Compound, Space group, System, Functional, Remark, Result
tetragonal AuTa₃, "P4/mmm, no. 123", -, DFT-HSE06, -, electronic DOS in a window of about ±0.2 eV centered on the Fermi energy 0.641 states/eV per atom; mean Fermi velocity ⟨v_F⟩ 4.791 10⁵ m/s
monoclinic ordered In₀.₅Ga₀.₅AlBSb₃, "Cm, no. 8", -, BLYP, -, calculated band gap 0.00 eV
rhombohedral ordered In₀.₆Al₀.₄P₀.₄Sb₀.₆, "R3m, no. 160", on the lattice of Ga3Al2P2Sb3, DFT-PBEsol, without LO-TO splitting, highest Γ-point phonon frequency 439 1/cm
WZr2TiN2, Amm2, -, MS0, -, electronic DOS in a window of about ±0.2 eV centered on the Fermi energy 0.542 states/eV per atom
AgIn3As2S2, P-4m2, -, DFT-PBEsol, -, atomic volume 26.0 Å³ per atom
tetragonal MoTi₃, "P4/nmm, no. 129", -, HSE12+SOC, -, calculated band gap 0.00 eV
Mg2Hg2TeSe3, Cm, -, DFT-HSE06, -, calculated band gap 1.12 eV
monoclinic Te₃Ti, "P2₁/m, no. 11", at 2 GPa, r2SCAN+D3(BJ), without LO-TO splitting, highest Γ-point phonon frequency 267 1/cm